DFT results

rVV10 run on KTaO3 [Pm-3m] (remark: doubtful) finished: directionally averaged hole effective mass (harmonic mean) = 1.520 m_e
PBE run on KSrCO3F [P-6m2], +3% biaxial strain in the (11-20) plane finished: static dielectric constant ε_0 = 12.5
HSE06+D3(BJ) run on ScBiSe₂Te, 2D sheet finished: calculated energy gap = 1.24 eV
PBE run on Ta₄NBr [P4mm] finished: heat of formation = -0.29 eV/atom
optB88-vdW run on YAlGa₂N₄ [I-4], under uniaxial strain of +1.6% in the [001] direction, other dimensions fixed finished: electron band mass = 0.25 m_e
LAK run on Cs₄Si₃Te₃ [Fmm2] (remark: doubtful: it includes the strain energy of another functional's geometry) finished: heat of formation = -0.40 eV/atom
PBEsol run on YScGaN₃ [P3m1], biaxial ε_∥ = -2%, (0001) plane finished: calculated energy gap = 0.72 eV
PBE run on ReSSe, 2D sheet finished: lowest Γ-point phonon frequency excluding acoustic modes (imaginary reported as negative) = 150.9 cm^-1
LDA run on TiWN2 [R-3m], on the lattice of TiNbN2 finished: D(E) averaged from about 0.2 eV below to about 0.2 eV above E_F = 0.568 states/eV per atom, average v_F = 5.810 10⁵ m/s
LDA run on Be₂Hf₂AlSb [P-6m2], biaxial ε_∥ = +1.6%, (0001) plane finished: volume per atom = 15.9 Å³/atom
PBE run on Cd₂SSe [P3m1] finished: calculated energy gap = 0.78 eV
PBE+D3(BJ) run on InBiSe [P3m1] finished: heat of formation = -0.16 eV/atom
PBE run on SnSiO4 [F-43m] (remark: doubtful) finished: directionally averaged hole effective mass (harmonic mean) = 2.584 m_e
GW (G0W0 from LDA) run on HfSSe [P3m1], biaxial ε_∥ = -1.5%, (0001) plane finished: calculated lowest direct bandgap = 1.972 eV
WC run on BeCdNCl [P3m1], P = 5 GPa finished: volume per atom = 15.8 Å³/atom
PBE run on γ-TiCu [P4/nmm], at 8 GPa finished: a = 3.064 angstrom, cell parameter along the c axis = 5.829 angstrom, crystal density = 6.760 g/cm3, average nearest-neighbor distance = 2.559 angstrom, minimum distance from Cu to its nearest neighbors = 2.521 angstrom, longest Cu–neighbour distance in the first coordination sphere = 3.109 angstrom [observed: TiCu (amorphous) at ambient pressure: density = 6.25 g/cm³; TiCu (γ, tetragonal, P4/nmm) at ambient pressure: a = 3.13, c = 5.91 Å (X-ray powder diffraction)]
Stillinger-Weber (force field) run on Cd₃ZnS₃Se [R3m], biaxial ε_∥ = +2.4%, (10-10) plane finished: volume per atom = 25.0 Å³/atom
SevenNet-l3i5 (machine-learned potential) run on CsAlSiO₄ [P6₃] finished: heat of formation = -2.78 eV/atom
PBEsol run on TaW [Cmmm], -2.4% biaxial strain in the (100) plane finished: longest Ta–neighbour distance in the first coordination sphere = 2.771 angstrom, perpendicular strain ε_⊥ along the (100) normal = 2.540 %
PBE run on Ag₂BiS₃ [P2₁/c] (remark: doubtful) finished: electron band mass = 1.05 m_e
GFN1-xTB (tight binding) run on PdNi₃Si₄ [Pm], biaxially strained by +1.5% in the (001) plane, cell otherwise fixed (remark: doubtful: it relaxed to a cell whose proportions differ from the given one's by over 8%) finished: energy difference ΔE with respect to the unstrained lattice = 4.470 meV/atom, average of the two in-plane principal stresses (tension taken as positive) = 3.194 GPa
r2SCAN run on Ta3Nb5N8 [P3m1], +1.5% biaxial strain in the (0001) plane finished: perpendicular strain ε_⊥ along the (0001) normal = -0.490 %
r²SCAN+D3(BJ) run on rocksalt CuBr finished: electron band mass = 0.33 m_e [observed: CuBr (cubic (Td), F-43m): electron mass = 0.25 m_e (single crystal)]
PET-OMat-S (machine-learned potential) run on Fe₂NiCu [Cm] finished: lowest Γ-point phonon frequency excluding acoustic modes (imaginary reported as negative) = 76.85 cm^-1